- amorphous Al2O3 with 7.2 F per nm², surface O atom (bonded to 2 Al; 2.3 Å below the adsorbate-free surface's top heavy atom) beside reacted InMe3 (split into C2H6In (on F) and CH3 (on Al)), coverage 0.90 per nm²: r²SCAN+rVV10 (remark: one small patch, and a learned potential made the glass; the surface is metastable, as it has a lower form; other products may be lower) shortest O–Al bond length 1.69 Å, longest O–Al bond length 1.75 Å